ωB97X-D3(BJ) predicts that gaseous Co(CH3N(CH3)NH)(acac) (acac: acetylacetonate) (remark: a ground state's spin is unsure) has a permanent dipole moment of 1.84 D.
HSE06 predicts that Mg on Hf's site next to N on O's site in monoclinic HfO2 (P21/c) (charge 0, spin 1/2, on the O site with 3 Hf at a mean 2.08 Å, about C1 symmetry, nucleus: Hf with 6 O at 2.04 to 2.27 Å and 1 N at 2.24 Å, 2.24 Å from the atom with the most spin) (remark: the isotropic part lacks core polarization) has a ¹⁷⁷Hf principal hyperfine coupling constant (smallest in magnitude) of -21.8 MHz, an intermediate-magnitude principal value of the ¹⁷⁷Hf hyperfine tensor of -22.3 MHz and a ¹⁷⁷Hf principal hyperfine coupling constant (largest in magnitude) of -24.6 MHz.
HSE06 predicts that F on O's site next to Ga on Zr's site in monoclinic ZrO2 (P21/c) (in its lowest form at each charge) (remark: not checked against measurements) has an E(0/2-) - E<sub>VBM</sub> of 5.04 eV, a pressure coefficient of the (0/-2) transition level relative to the valence band maximum of 42 meV/GPa and a linear pressure coefficient of E<sub>CBM</sub> − ε(0/-2) of -46 meV/GPa.
harmonic transition-state theory on r2SCAN+rVV10//rev-vdW-DF2 gives the reaction cyclo[CH2CHCHCHCHCH]* → C6H6* + H* on Al/Ru-terminated RuAl(110) (remark: the same calculation in rev-vdW-DF2 missed its lab check on barriers; the slab's lower magnetic state isn't used) a log10 of the forward rate constant in s⁻¹ at 200 °C of 8.0, a log10 of the forward rate constant in s⁻¹ at 300 °C of 8.9, a log10 of the forward rate constant in s⁻¹ at 400 °C of 9.6 and a log10 of the backward rate constant in site⁻¹ s⁻¹ at 300 °C and unit coverages of 1.9.
HSE06 predicts that a Si vacancy near the Si<sub>2</sub>N<sub>2</sub>O/Si(001) interface (Si side of interface 1, 3.5 Å in, site bound to 4 Si) (remark: one site in one model) has a total spin magnetisation in charge state -3 of 1 μ_B, a minimum silicon–silicon separation across the vacancy in the -3 charge state of 3.18 angstrom and a largest Hirshfeld-projected spin on any one atom, an Si atom, charge state -3 of 0.20 μ_B.
r2SCAN predicts that Cl diffusion along the fcc Rh Σ3[1-10](112) STGB (remark: this method missed its lab check) has a segregation energy relative to the most stable site in bulk Rh (negative = favourable) of -1.13 eV.
HSE06 on r2SCAN geometries gives a Zn atom (with a share of the trapped electrons; neighbours O at 1.98 and 1.99 Å; nearest metal In at 2.55 Å; 5.41 Å from the defect) at interstitial H (charge -1; as a hydroxyl; nearest metals Ga at 2.5 Å, In at 2.7 Å, Ga at 2.7 Å, In at 2.9 Å and Ga at 3.1 Å) in amorphous In-Ga-Zn oxide (In:Ga:Zn = 3:1:1) (remark: such values missed their lab check; a learned potential made the glass; it may ionize in a larger cell; metals trap two of the electrons, and in HSE06 such forms are almost never as stable as charge +1; includes a lasting rearrangement of the glass) a ⁶⁷Zn quadrupolar coupling constant C_Q of 34.1 MHz and an asymmetry η<sub>Q</sub> of the quadrupole coupling tensor of 0.13.
HSE06 on r2SCAN geometries predicts that an O atom (bonded to 3 Ga; 3.34 Å from the defect) at interstitial H (charge -1; as a hydroxyl; nearest metals Ga at 2.3 Å, Ga at 2.3 Å, Ga at 2.4 Å, Ga at 2.5 Å and Ga at 2.9 Å) in amorphous Ga<sub>2</sub>O<sub>3</sub> (remark: such values missed their lab check; a learned potential made the glass; metals trap two of the electrons; includes a lasting rearrangement of the glass) has a C_Q(¹⁷O) of 4.39 MHz.
HSE06 gives a vacancy of O next to a vacancy of O in ZrSiO4 (I41/amd) (charge +1, spin 1/2, about C2v symmetry, nucleus: Zr with 6 O at 2.11 to 2.23 Å, 2.95 Å from the atom with the most spin) (remark: hardly checked against measurements for such a metal; much of the isotropic part may be the PAW potential's error; the isotropic part is numerically unsure by about 3 MHz; the orbital term is left out, and may be large; the isotropic part lacks core polarization) an isotropic component of the ⁹¹Zr hyperfine tensor of 32.5 MHz.
TASK on r2SCAN geometries gives aluminum-doped diamond (Fd-3m, 3.12% of C sites substituted, 5.5×10²¹ cm⁻³) (periodic charge-neutral doping, pristine r2SCAN lattice constants, SOC not included) (remark: not checked against measurements; one dopant per cell can't show mixed charge states) a number of free holes per dopant atom of 1.
optB88-vdW//rev-vdW-DF2 predicts that the reaction CH<sub>2</sub>CH* → C<sub>2</sub>H<sub>2</sub>* + H* on Al-terminated D023-ZrAl<sub>3</sub>(110) (remark: not checked against measurements) has a ΔE of reaction with adsorbates at infinite separation of -0.15 eV.
HSE06 predicts that a gallium–magnesium defect pair (Ga<sub>Al</sub>–Mg<sub>Al</sub>) in corundum (aluminum(III) oxide) (charge +2, spin 3/2, about C1 symmetry, nucleus: Ga with 6 O at 1.87 to 2.08 Å, part of the defect, 4.92 Å from the atom with the most spin) has a spin density integrated over the atom's Voronoi cell of 0.000 electrons, a PAW-sphere s spin population of the atom of -0.001 electrons and a d-orbital spin population in the atom's PAW sphere of 0.001 electrons.